Computed values

An H atom (neighbours Ga at 1.58 Å (which has 3 O), Zn at 2.05 Å (4 O); nearest O at 2.40 and 2.52 Å) at interstitial H (charge -1; as H on metal; nearest metals Ga at 1.6 Å, Zn at 2.1 Å, Ga at 2.7 Å, Ga at 3.1 Å and Ga at 3.2 Å) in amorphous In-Ga-Zn oxide (In:Ga:Zn = 1:2:1) was studied in LAK on r2SCAN geometries (remark: such values missed their lab check, which had only other elements; a learned potential made the glass; usually not the lowest form at this charge; includes a lasting rearrangement of the glass), where its C_Q (e²qQ/h) of ²H equals 0.075 MHz and its EFG asymmetry parameter η equals 0.21.
Within RPBE at r2SCAN's lattice, a pair made of a Si self-interstitial and Ge at a substitutional site in Si (elemental silicon) (charge +2, C2v symmetry, atom: the defect's Si, with 9 Si and 1 Ge as neighbours) is found to have an ωE (stiffest axis, all other atoms clamped, 64-site cell, 1 k-point) of 247 1/cm.